First-principles data

| crystal | symmetry | system | method | surface energy [J/m2] |
|---|---|---|---|---|
| ordered Sc0.6Al0.4N | No. 71 | (0 1 0) surface, 6.6-Å-thick slab | DFT-PBE | 1.04 |
| PtPdSi4 | No. 166 | (11-20) surface, 4.4-Å-thick slab | PET-OMat-S (machine-learned potential) | 0.88 |